Simulation summary

Ti2ScLiO6 (space group R3) | DFT-r2SCAN | unit-cell edge length a 5.137 angstrom | c 13.68 angstrom
TaTi6SiC4 (space group P-6m2), Nb_Ta, 1-in-4 replacement | r²SCAN+SOC | density of states N(E) averaged over approximately EF ± 0.4 eV 0.441 states/eV per atom
Mo2Ti2S7Te (space group P3m1), v_S^0 (site 4 of 7), supercell size: 36 atoms | PBEsol+DMFT | largest local d moment surviving at long times in the paramagnet 0.304 Bohr magnetons | max. instantaneous d moment 1.780 Bohr magnetons
Sr2Ni6Sn (space group C2/m) | DFT-r2SCAN | volumetric mass density 7.107 g/cm³ | average nearest-neighbor distance 2.521 angstrom | unit-cell edge length a 9.560 angstrom | b 5.561 angstrom | c 5.873 angstrom | β (conventional cell) 104.7 degrees
Ag2HgGeTeS3 (space group P1) | DFT-PBEsol (remark: doubtful: the gap is so narrow that the bands may be inverted) | electron effective mass m* 0.07 m_e
NaCsPo (space group P4/nmm) | DFT-r2SCAN | directionally averaged hole effective mass (harmonic mean) 0.846 m_e
GaScMg (space group P-62m) | r²SCAN+D3(BJ)-ATM | density of states N(E) averaged over approximately EF ± 0.2 eV 0.211 states/eV per atom
AlGa2B2As5 (space group R3m), Cd_Ga (site 2 of 2), 1-in-6 replacement | r²SCAN+D3(BJ) | calculated ε(lowest unoccupied) − ε(highest occupied) 0.000 eV
IrCa4O6 (space group R-3c), Mg_Ca (6-fold site), 1-in-16 replacement | DFT (LDA) | net μ_spin per cell 3.943 Bohr magnetons | largest atomic spin magnetic moment 0.542 Bohr magnetons
Ag2LiFrS2 (space group C2/m) | DFT-PBEsol | Hill-averaged Poisson ratio 0.266 | polycrystalline longitudinal sound velocity 2.120 km/s | transverse wave speed cT in a polycrystalline solid 1.197 km/s | Debye temperature derived from elastic moduli 126.0 K
AlZn3Y4 (space group R-3m), (10-10) surface, 7.2 Å thick layer | HSEsol | density of states N(E) averaged over approximately EF ± 0.2 eV 0.740 states/eV per atom
SnAgAu6 (space group P-6m2), H_i^0, supercell size: 24 atoms | SOGGA11 | density of states N(E) averaged over approximately EF ± 0.4 eV 0.287 states/eV per atom
BeK4P2 (space group R-3m), Ge_P, 1-in-14 replacement | DFT-HSE06 | calculated ε(lowest unoccupied) − ε(highest occupied) 0.817 eV | net μ_spin per cell 1 Bohr magnetons | largest atomic spin magnetic moment 0.249 Bohr magnetons
TiSbTe (space group C2/m), neutral Ti-on-Te antisite, 30-atom cell, from the pure elements | DFT-PBEsol | energy of formation 2.80 eV
Pd2PtTe6 (space group R-3), (10-11) surface, 11.3 Å thick layer | DFT-HSE06 (remark: doubtful: it includes the strain energy of another functional's geometry) | specific surface energy 0.54 J/m^2
CdI2-type silicon disulfide, Re_Si, 1-in-24 replacement | r²SCANh | calculated widest band gap in the vicinity of the Fermi level 1.453 eV | calculated ε(lowest unoccupied) − ε(highest occupied) 1.453 eV | net μ_spin per cell 3 Bohr magnetons | largest atomic spin magnetic moment 2.287 Bohr magnetons
Ca5Mg (space group P-6m2), (11-20) surface, 5.7 Å film | DFT-PBEsol | density of states N(E) averaged over approximately EF ± 0.2 eV 1.447 states/eV per atom
LiCN4H2O (space group P-1) | rVV10 | lowest q = 0 optical phonon frequency ν_opt (minus sign if imaginary) 80.72 cm^-1
Mg3Y3CuZn2 (space group P-62m), (10-10) surface, 19.2 Å film | DFT-PBEsol | electron work function 3.17 eV
TaCoBa4O8 (space group Cmmm) | AK13 | largest atomic spin magnetic moment 2.997 Bohr magnetons
CaYIn6 (space group P4/mmm), Sr substituting for Y, 1 in 4 | PET-MAD-S 1.6 (machine-learned potential) | energy of substitution 0.60 eV
Bi2SrO6 (space group P63/mcm), Li_i^0, 36-atom supercell, referenced to the pure elements | optB86b-vdW (remark: doubtful: it includes the strain energy of another functional's geometry) | energy of formation -2.77 eV
hexagonal lithium antimonide, Sb_i^0, +2.4% biaxial (0001) strain, 24-atom supercell, Sb-rich conditions | DFT-PBEsol | energy of formation 0.77 eV
ScGeSbTe4 (space group Cm), Sn_Ge (site 1 of 2), 12.5% Sn substitution | M05-2X (remark: doubtful: the cells may differ in a second way, such as a distortion that only some of them made, so their differences needn't come from the stated change) | calculated widest band gap in the vicinity of the Fermi level 2.755 eV | calculated ε(lowest unoccupied) − ε(highest occupied) 2.755 eV
NaF3 (space group R-3m), (11-20) surface, 7.4 Å thick layer | DFT-PBEsol | calculated minimum direct band gap 1.925 eV
Sn2Sr3GeF18 (space group R32) | DFT-HSE06 | volumetric mass density 3.750 g/cm³ | average nearest-neighbor distance 1.980 angstrom | unit-cell edge length a 9.479 angstrom | c 15.62 angstrom | mean bond length at the Sn site for 6-fold coordination 1.973 angstrom | mean bond length at the Ge site for 6-fold coordination 1.808 angstrom
Mo4P3As5 (space group Cm), v_As^0 (site 5 of 5), supercell size: 36 atoms | DFT-PBEsol | density of states N(E) averaged over approximately EF ± 0.4 eV 0.414 states/eV per atom
CdPb3Te4 (space group R-3m), (11-20) surface, 4.5 Å thick layer | DFT-r2SCAN | average nearest-neighbor distance 2.964 angstrom | height difference between the highest and lowest nuclei in the film 2.592 angstrom | minimum distance between any two atoms 2.895 angstrom
MnScGe (space group I4/mmm), (0 0 1) surface, 13.4 Å thick layer | PET-OMat-S (machine-learned potential) | specific surface energy 0.68 J/m^2
SnCdO2 (space group P21/m), (1 1 0) surface, 8.3 Å thick layer | BEEF-vdW | VBM depth below vacuum 5.03 eV
Bi2GaZr6 (space group P-62m), v_Zr^0 (12-fold site), 27-atom supercell, referenced to the pure elements | PET-OMAD-S (machine-learned potential) | energy of formation 1.97 eV
BiLaRb2Se4 (space group P2/m), v_Rb^0 (site 2 of 2), supercell size: 32 atoms | DFT-r2SCAN | average outward displacement of the defect's nearest neighbors 0.024 angstrom | largest atomic shift in the host crystal 0.158 angstrom